α-cristobalite SiO$_2$(101) with a single-silanol density of 4.9 nm⁻², reaction O-TiBr3* + H2O → O-TiBr2(OH)* + HBr (co-reactant's ligand exchange; following O-H* + TiBr4 → O-TiBr3* + HBr; the grafted Ti is bonded to one O of the surface), 1.63 nm² cell
functional: rev-vdW-DF2//r2SCAN+rVV10
remark: not checked against measurements
reactant adsorption energy (negative if bound): -0.90 eV
energy of the separated products relative to the separated reactants: 0.05 eV
energy change on going from infinitely separated reactants to surface-bound products, before any desorb: -0.33 eV
energy of desorption of the volatile reaction product: 0.38 eV